We ran PBEsol on tetragonal Gd2MnFeSi2 [No. 115] and found that its volume is 17.6 Å³ per atom.